DFT results

- Y4C3 (I-43d), at 4.5 GPa: DFT-r2SCAN volume per atom 16.6 Å^3/atom